[TASK on r²SCAN+rVV10 geometries] hexagonal MoSe2 (2H, P63/mmc) with 6.25% I occupancy of the Se site (2.0×10²¹ I atoms/cm³), bulk layered crystal, periodic array of neutral dopants, at the undoped r2SCAN+rVV10 lattice, no spin-orbit coupling (remark: not checked against measurements): EV(doped) − EV(undoped) with the host cores aligned = -0.018 eV, valence-band-edge spectral weight after doping = 95 %, iodine character of the valence band edge = 0.3 %, minority-minus-majority spin splitting of the valence band maximum (VBM) = 0.048 eV, host-core-aligned shift of the conduction band minimum (CBM) with doping = -0.210 eV, CBM spectral weight = 78 %
[DD-r²SCAN] alpha-quartz silicon dioxide [P3221], B-Zr pair (B(Si)–Zr(Si)), in its lowest form at each charge (remark: not checked against measurements): transition level ε(0/-1) measured from the VBM = 3.79 eV, pressure coefficient of the (0/-1) transition level relative to the valence band maximum = 29 meV/GPa, pressure coefficient of the depth of the (0/-1) charge transition level below the conduction band edge = 100 meV/GPa
[r2SCAN] amorphous phase of InGaZnO4 (270 K/ps quench), Zn atom (bonded to 5 O; to 4 O without the defect; 3.53 Å from the defect) at an O vacancy (charge +2; the missing O was bonded to 1 In, 1 Ga and 1 Zn; nearest metals Zn at 1.9 Å, In at 2.2 Å, Zn at 2.5 Å, Ga at 3.1 Å and Zn at 3.4 Å) (remark: such values missed their lab check; a learned potential made the glass; includes a lasting rearrangement of the glass): zinc-67 quadrupolar coupling C_Q = -23.1 MHz, quadrupole asymmetry parameter η = 0.69
[r2SCAN] amorphous In-Ga-Zn-O (In:Ga:Zn = 2:3:1), O atom (bonded to 1 In and 2 Ga; 1.73 Å from the defect) at an O vacancy holding two H (charge +2; as one H on metal and a hydroxyl; the missing O was bonded to 1 In and 2 Ga; nearest metals Ga at 1.8 Å, In at 2.2 Å, Ga at 2.5 Å, Ga at 3.4 Å and Ga at 3.8 Å) (remark: such values missed their lab check; a learned potential made the glass): nuclear quadrupole coupling constant C_Q of ¹⁷O = -3.40 MHz, quadrupole asymmetry parameter η = 0.47
[DD-r²SCAN] beta-silicon nitride [P63/m], Ti-vacancy pair (Ti(Si)–Va(N)), on the N site with 3 Si neighbours at a mean 1.73 Å, net spin 0 μB at charge +3 and 1 μB at charge +2, in a metastable form at charge +2 (remark: it has rearranged away from the named sites; one charge is never the lowest (negative U)): configuration coordinate displacement ΔQ for the +3/+2 transition = 1.29 amu^½ Å, largest atom displacement on changing charge state, +3/+2 = 0.13 angstrom
[HSE06] Si (silicon), Au-Bi pair (Au(Si)–Bi(Si)), charge +1, spin 3/2, about C3v symmetry, nucleus: Bi with 3 Si at 2.62 Å and 1 Au at 2.75 Å, part of the defect, 2.75 Å from the atom with the most spin (remark: the ground state is unsure): local spin population from Voronoi analysis = 0.224 electrons, local s-channel spin population (PAW-sphere projection) = 0.021 electrons, Np↑ − Np↓ in the atom's PAW sphere = 0.130 electrons, integrated d spin density inside the atomic PAW sphere = 0.005 electrons
[HSE06] GaN (gallium(III) nitride), S-vacancy pair (S(N)–Va(N)), net spin 1 μB at charge +1 and 0 μB at charge 0 (remark: such barriers missed their lab check, and real ones can be far lower): classical activation energy for electron capture at charge +1, from the CC diagram = 0.00 eV, Marcus-theory energy barrier to electron capture, initial charge +1 = 0.00 eV, classical hole-capture energy barrier from the crossing of the configuration-coordinate curves, initial charge 0 = 1.61 eV, Marcus barrier for hole capture in charge state 0 = 1.15 eV
[PBE0-D3(BJ)//ωB97X-D3(BJ)] MoF6 + CH3CH2OH → Mo(CH3CH2O)F5 + HF (gas-phase protonolysis) (remark: the same calculation in ωB97M-V missed its lab check on transition metals' reaction enthalpies): H(products) − H(reactants) at 298 K = -40.4 kJ/mol
[PBE0-D3(BJ)//ωB97X-D3(BJ)] exit-channel complex of the gas-phase SiF2(CH3)2 + Al(CH3)3 → SiF(CH3)3 + Al(CH3)2F ligand exchange, singlet (remark: not checked against measurements): H − H(separated reactants) at 298 K = -107.8 kJ/mol
[DD-RSH-CAM] Al7BN8 [Cm], interstitial Ni, an ordered alloy: closest nickel–nitrogen distance, charge state +2 = 1.92 angstrom, closest nickel–boron distance, charge state +1 = 1.89 angstrom, closest nickel–boron distance, charge state 0 = 1.85 angstrom, closest nickel–boron distance, charge state -1 = 1.93 angstrom, closest nickel–boron distance, charge state -2 = 1.99 angstrom
[optB88-vdW//rev-vdW-DF2] SiH2I2* → SiH2I* + I* on Cl-precovered Co/Si-terminated CoSi(100) (8.5 Cl/nm²), 1.17 nm² cell (remark: the same calculation in rev-vdW-DF2 missed its lab check on clean surfaces' barriers; the saddle has no imaginary mode on a rigid slab; the surface itself rearranges; the layer rearranges into a higher form than its reference, and a lower one may exist; the barrier may be too low, as DFT didn't follow the whole path): apparent activation barrier, referenced to the gas-phase reactant = 2.08 eV
[LAK on r²SCAN geometries] amorphous In-Zn-O with In:Zn = 1:5, Zn atom (with a share of the trapped electrons; neighbours O at 1.95, 2.04 and 2.06 Å; nearest metal Zn at 2.46 Å; 1.81 Å from the defect) at an O vacancy (charge 0; the missing O was bonded to 4 Zn; nearest metals Zn at 1.7 Å, Zn at 1.7 Å, Zn at 1.8 Å, Zn at 2.4 Å and Zn at 3.2 Å) (remark: such values missed their lab check; a learned potential made the glass): zinc-67 quadrupolar coupling C_Q = 17.2 MHz, quadrupole asymmetry parameter η = 0.77
[r2SCAN] a Ge vacancy near the interface of SiO2 on Ge(001), 4.9 Å into the Ge from interface 1, at a site bonded to 4 Ge (remark: one site in one model; not converged with the cell's size; the same calculation in HSE06 missed its lab check): U_eff (q = -1) = 0.17 eV, U_eff (q = -2) = 0.46 eV
[r²SCAN with half a core hole] amorphous In-Ga-Zn-O (In:Ga:Zn = 1:4:1), O atom (neighbours Ga at 1.86 Å (which has 4 O), In at 2.06 Å (5 O), In at 2.15 Å (5 O)), defect-free, quenched sample 1, 1 eV broadening, energy scale calibrated to ZnO's measured peak (remark: not checked against measurements; a learned potential made the glass): O K-edge XAS peak cross-section (1st of 3 peaks) = 1.05 Mb, O K-edge XAS intensity at the top of peak 2 of 3 (as a cross section) = 1.03 Mb, σ_abs at the 3rd of 3 O K-edge peaks = 0.54 Mb
[harmonic transition-state theory on r²SCAN+rVV10//rev-vdW-DF2] Hf(NH3)Br* → HfBr* + NH3* on Hf/N-terminated HfN(100) (remark: the same calculation in rev-vdW-DF2 missed its lab check on barriers): log10 of the forward rate constant in s⁻¹ at 200 °C = 3.8, log10 of the forward rate constant in s⁻¹ at 300 °C = 5.3, log10 of the forward rate constant in s⁻¹ at 400 °C = 6.4, log10 kb (s⁻¹ per site, unit coverages) at 300 °C = 6.6
[PBE0-D3(BJ)//ωB97X-D3(BJ)] gas-phase ligand exchange between Si(CH3)(OCH3)3 and Al(CH3)3 to form Si(CH3)2(OCH3)2 and Al(CH3O)(CH3)2 (remark: not checked against measurements): H(TS) − H(separated reactants) at 298 K on the singlet (S = 0) surface = 22.6 kJ/mol
[r²SCAN+rVV10] Mo(110) (clean), band of the symmetric Mo-C stretch of C bonded to three Mo, O and Ru (mixed with the antisymmetric Ru-C stretch of C bonded to three Mo, O and Ru; the lower in wavenumber of 2 such; one mode per cell) at the reacting site after the step Ru(dmbd)(CO)3 → Ru(dmbd)(CO)2* + CO* (dmbd = 2,3-dimethylbutadiene), 1.1 nm² cell (remark: the product may have lower forms): d_avg of the bonds involved in the stretching mode = 2.216 angstrom, Cartesian interatomic force constant along the bond = 5.7 eV/Å², proportion of the band due to the named motion = 41 %
[RPBE//rev-vdW-DF2] reaction IrCl(CO)3* → IrCl(CO)2* + CO* on Si-terminated IrSi(011) (axes b < a < c) precovered with 7.6 Cl per nm², 1.57 nm² cell (remark: the layer rearranges into a higher form than its reference, and a lower one may exist): apparent activation barrier, referenced to the gas-phase reactant = 2.52 eV, coverage-induced shift of the transition-state energy from its clean-surface value, both relative to the gas phase = 4.08 eV
[r²SCAN+rVV10] OH-terminated amorphous HfO2 (6.7 OH nm⁻²), gain peak (mostly the O-H stretch of hydrogen-bonded OH bonded to two Hf; the higher in wavenumber of 2 such) in the infrared difference spectrum (after less before, reacting groups only, field normal to the surface, 20 cm-1 line width) of the step O-H* + MoO2Cl2 → O-MoO2Cl* + HCl, 1.2 nm² cell (remark: not checked against measurements; one small patch, and a learned potential made the glass; the product may have lower forms): ΔIIR gained per cell (equal-height single line) = 30 km/mol
[r²SCAN+rVV10] amorphous GeS2 network, reaction S-S + H2O → S-OH + H-S of one molecule with one S-S bond, mean over 3 typical bonds (remark: barely checked against measurements; a learned potential made the glass; probably about 0.2 eV too low, to judge by coupled cluster on molecules; many such bonds gave no path): TS energy (relative to the isolated molecule and bare glass) = 2.48 eV, activation energy relative to the molecule's lowest-energy state next to the bond = 2.84 eV
[HSE06 ΔSCF] relaxed Si0.25Ge0.75(001) capped with SiO2, O atom (bonded to 2 Si at 1.60 to 1.66 Å with an angle of 134°; 3.4 Å from the defect's centre; 1.5 Å into the amorphous SiO2 from the interface) at a Ge dangling bond (backed by two Ge and one Si) (charge -1; 0.3 Å into the Si0.25Ge0.75 from the interface) in a stack (remark: atoms' shifts narrowly missed their lab check; one small model of the interface; the alloy is an ordered stand-in): O 1s chemical shift relative to the same atom in the absence of the defect = -0.75 eV
[HSE06 on r²SCAN geometries] amorphous Ga-Zn oxide (Ga:Zn = 1:1), Ga atom (bonded to 4 O and 1 H; to 5 O without the defect; 1.73 Å from the defect) at an O vacancy holding one H (charge -1; as H on metal; the missing O was bonded to 1 Ga and 3 Zn; nearest metals Zn at 1.7 Å, Ga at 1.7 Å, Zn at 1.8 Å, Zn at 2.1 Å and Zn at 3.7 Å) (remark: such values missed their lab check; a learned potential made the glass; it may ionize in a larger cell; metals trap two of the electrons): quadrupole interaction constant C_Q of the ⁷¹Ga nucleus = 11.0 MHz
[harmonic transition-state theory on RPBE//rev-vdW-DF2] reaction Ir(C2H4)2(acac)* → Ir(C2H4)2* + acac* on Ir(111) precovered with 7.4 O per nm², 1.61 nm² cell, acac: acetylacetonate (remark: may be too fast, as any rise to the separated fragments isn't counted; the reactant is unbound in this method, so this means little): log10 of the forward rate constant in s⁻¹ at 200 °C = 9.1, log10 of the forward rate constant in s⁻¹ at 300 °C = 10.3, log10 of the forward rate constant in s⁻¹ at 400 °C = 11.1
[r2SCAN] amorphous In-Ga-Zn-O (In:Ga:Zn = 1:2:1), O atom (bonded to 2 Ga and 1 Zn; to 2 Ga and 2 Zn without the defect; 2.98 Å from the defect) at interstitial H (charge -1; as H on metal; nearest metals Zn at 1.6 Å, Zn at 1.8 Å, Zn at 2.9 Å, In at 3.3 Å and Ga at 3.5 Å) (remark: not checked against measurements; a learned potential made the glass; usually not the lowest form at this charge; includes a lasting rearrangement of the glass; without the cell's charged background, about 0.2 eV higher per unit of positive charge; with the core hole its sign may differ): initial-state contribution to the O 1s binding energy shift from the average over O atoms in the defect-free film = 0.29 eV, O 1s binding energy shift in the initial-state approximation, relative to the same atom without the defect = -0.23 eV
[RPBE ΔSCF on r²SCAN+rVV10 geometries] Cu(100) (clean surface), O atom (in C5MoO5; bonded to C; one of 5 alike) of reacted Mo(CO)6 (split into C5MoO5 (on Cu) and CO (on Cu)), coverage 0.99 per nm² (remark: not checked against measurements; other products may be lower): O 1s XPS chemical shift (work function of the adsorbate-free surface added) from O bound to C in gas-phase molybdenum hexacarbonyl = -3.12 eV
[G0W0@ωB97X-D3(BJ)//ωB97X-D3(BJ)] gaseous InMe2(NMe3), name: dimethyl(trimethylamine)indium (remark: not checked against measurements): ionisation energy of occupied level 7, counted from the highest, degenerate levels grouped = 12.2 eV, ionisation energy of occupied level 8, counted from the highest, degenerate levels grouped = 13.0 eV, ionisation energy of occupied level 9, counted from the highest, degenerate levels grouped = 13.2 eV, ionisation energy of occupied level 10, counted from the highest, degenerate levels grouped = 13.7 eV, ionisation energy of occupied level 11, counted from the highest, degenerate levels grouped = 14.0 eV, ionisation energy of occupied level 12, counted from the highest, degenerate levels grouped = 14.8 eV
[ωB97X-D3(BJ)] transition state of the gas-phase ligand exchange Rh(hfac)(CO)2 + Si2H6 → RhH(CO)2 + CF3C(O)CHC(CF3)OSiH2SiH3, singlet path, step 2 of 2; hfac: hexafluoroacetylacetonate: imaginary-mode wavenumber (magnitude) = 119 cm⁻¹, d(Rh–Si) of the additional bond between the reactants = 2.45 angstrom, Mayer bond order (MBO) of the additional Rh–Si bond linking the reactants = 0.66, sum of Hirshfeld charges on the atoms of the first reactant = 0.12 e
[HSE06-D3(BJ)//r²SCAN+rVV10] AlN(10-10), with one NH2 on each top Al and one H on each top N, reaction N-H* + Ti(OiPr)4 → N-Ti(OiPr)3* + iPrOH (first ligand exchange), 0.93 nm² cell (remark: not checked against measurements): initial-state adsorption energy ΔE_ads (negative if energetically favourable) = -1.31 eV, reaction energy from separated reactants to separated products = -0.24 eV, reaction energy at the best site found, after byproduct desorption and relative to the separated reactants = -0.45 eV, net energy change for adsorption plus surface reaction, starting from separated reactants and excluding product desorption = -0.72 eV, desorption energy of the gas-phase product = 0.48 eV
[LAK with a full core hole on r²SCAN geometries] amorphous Ga-Zn-O with Ga:Zn = 1:5, O atom (neighbours Zn at 1.96 Å (which has 4 O), Zn at 2.03 Å (4 O), Zn at 2.05 Å (4 O), Zn at 2.10 Å (4 O)), defect-free, quenched sample 2, 1 eV broadening, energy scale calibrated to ZnO's measured peak (remark: such values missed their lab check; a learned potential made the glass): oxygen K-edge XAS onset (0.25 Mb cross-section threshold) = 531.60 eV, E_centroid (O K-edge XAS, 528–548 eV) = 538.34 eV, O K-edge XANES peak energy (peak 1 of 2) = 533.6 eV, O K-edge absorption peak energy (2nd of 2 peaks) = 537.4 eV
[r²SCAN+rVV10] polar orthorhombic (Pca21) ZrO2 with Ga on 6.25% of the cation sites and compensating vacancies on 1.56% of the O sites, (111) film at +1% biaxial strain, one quasi-random Zr30Ga2O63 cell, uniform polarization reversal with the polar and spacer layers swapping roles: saddle-point volume per cation site = 34.16 Å^3, calculated bandgap (at the transition state) = 4.09 eV
[rev-vdW-DF2] hydroxylated α-phase Al2O3 (1-102) bearing 4.1/nm² terminal OH and 4.1/nm² bridging OH, ordered monolayer of the aminosilane C8H21NSi (O-H* + R-SiMe2(NMe2) → O-SiMe2R* + HNMe2, R = butyl), 2.05 molecules per nm², 1 per cell: n(gauche) for the tail bonds = 0 per cell, mean number of surface anchoring bonds = 1 per molecule, Si(molecule)–O(surface) bond length = 1.66 angstrom
[r²SCAN-D4//ωB97X-D3(BJ)] gas-phase dissociative electron attachment e⁻ + Pd(OH)(hfac) → Pd(OH) + hfac⁻, hfac: hexafluoroacetylacetonato (remark: not checked against measurements): thermochemical threshold Eth(0 K) = -0.63 eV